Q: What does PBEsol on HSE06 geometries give for a defect pair of arsenic incorporated on the nitrogen sublattice and arsenic incorporated on the nitrogen sublattice in wurtzite GaN (charge +1, spin 1/2, about Cs symmetry, nucleus: Ga with 2 N at 1.87 Å and 2 As at 2.29 Å, 2.29 Å from the atom with the most spin) (remark: the isotropic part lacks core polarization)?
A: The isotropic hf interaction constant a of ⁶⁹Ga is -21.1 MHz and the b(⁶⁹Ga) (axial hf term, A∥ = a + 2b) is 24.8 MHz.